DFT results

| crystal | space group | functional | result |
|---|---|---|---|
| Ni4Rh4Zn | I4/mmm | r2SCAN+SOC | magnetocrystalline anisotropy energy per unit volume 2.20 MJ/m³; E_MAE 0.19 meV per magnetic atom; magnetocrystalline anisotropy field μ₀H_A 7.6 T; hardness parameter κ 2.28; theoretical limit of the magnetic energy product (BH)_max 105 kJ/m³ |
| NbFe2B2 | I4/mmm, #139 | r2SCAN+SOC | magnetocrystalline anisotropy energy per unit volume -0.11 MJ/m³; E_MAE -0.017 meV per magnetic atom |
| HfTa3Mn8 | P3m1, #156 | r2SCAN+SOC | magnetocrystalline anisotropy energy per unit volume 1.15 MJ/m³; E_MAE 0.16 meV per magnetic atom; magnetocrystalline anisotropy field μ₀H_A 8.2 T; hardness parameter κ 3.42; theoretical limit of the magnetic energy product (BH)_max 25 kJ/m³ |
| Ca2Ni15Al2 | R-3m, #166 | r2SCAN+SOC | magnetocrystalline anisotropy energy per unit volume 0.28 MJ/m³; E_MAE 0.028 meV per magnetic atom; magnetocrystalline anisotropy field μ₀H_A 2.4 T; hardness parameter κ 2.03; theoretical limit of the magnetic energy product (BH)_max 17 kJ/m³ |
| Co3RuGa4 | Pmmm, #47 | r2SCAN+SOC | magnetocrystalline anisotropy energy per unit volume 0.32 MJ/m³; E_MAE 0.065 meV per magnetic atom |
| Mn2Pd2PtAu2 | C2/m, #12 | r2SCAN+SOC | magnetocrystalline anisotropy energy per unit volume 1.74 MJ/m³; E_MAE 0.59 meV per magnetic atom |
| V4Ru3Ir | Pmmm, #47 | r2SCAN+SOC | magnetocrystalline anisotropy energy per unit volume 0.24 MJ/m³; E_MAE 0.042 meV per magnetic atom; magnetocrystalline anisotropy field μ₀H_A 1.3 T; hardness parameter κ 1.19; theoretical limit of the magnetic energy product (BH)_max 43 kJ/m³ |
| HfCoIr | Imma | r2SCAN+SOC | magnetocrystalline anisotropy energy per unit volume 2.19 MJ/m³; E_MAE 0.62 meV per magnetic atom; magnetocrystalline anisotropy field μ₀H_A 12 T; hardness parameter κ 3.59; theoretical limit of the magnetic energy product (BH)_max 42 kJ/m³ |